DFT results

Mg2Pd3Sb [P-3m1, trigonal] ((0001) in-plane biaxial strain of +1.2%) was studied in OFR2, where its density of states N(E) averaged over approximately EF ± 0.2 eV equals 0.348 states/eV per atom and its mean in-plane stress σ∥ (positive = tensile) equals 2.583 GPa. RuNiAgAl2 [I4mm, tetragonal] ((001) in-plane biaxial strain of +0.75%) was studied in PBEsol, where its basal-plane ρe-ph at 300 K equals 9.818 micro-ohm cm, its phonon-limited electrical resistivity ρc at 300 K equals 12.51 micro-ohm cm, its e-ph coupling constant equals 0.212 and its electron mean free path at 300 K equals 11.92 nm.